Computed values

[r2SCAN] YSc₄ (I4/mmm): volume per atom = 27.0 Å³ per atom